DFT results

| compound | system | theory | remark | result |
|---|---|---|---|---|
| W(CO)6 adsorbed on the hydroxylated monoclinic HfO2 (001) surface (7.6 bridging OH/nm²) | adsorbed without dissociation, 0.95/nm² | RPBE-D3//r2SCAN+rVV10 | not checked against measurements | adsorption energy (negative if bound) -0.65 eV |
| α-cristobalite SiO2(101) with 4.9 single silanols per nm² | reaction O-W(NtBu)2(NMe2)* + H → O-W(NtBu)2(NMeCH2)* + H2 (hydrogen abstraction by a radical; following O-H* + W(NtBu)2(NMe2)2 → O-W(NtBu)2(NMe2)* + HNMe2; the grafted W is bonded to one O of the surface), 1.63 nm² cell | rev-vdW-DF2//r2SCAN+rVV10 | not checked against measurements; no other adsorption site was searched | adsorption energy before reaction (negative if bound) -0.08 eV |